Crystal; Space group; Theory; Remark; Formation enthalpy [eV/atom]
Ba2Pt2Ga2SnPbGe2; C2; optB88-vdW; doubtful: it includes the strain energy of another functional's geometry; -0.65
La6Ru6ZnCd2; Immm; PET-OMat-S (machine-learned potential); -; -0.19
Cd2HgSSeTe; C2; PBEsol; doubtful: it relaxed to a cell whose proportions differ from the given one's by over 8%; -0.39
AlInGa3P5; Cm; MACE-MPA-0+D3(BJ) (machine-learned potential); -; -0.38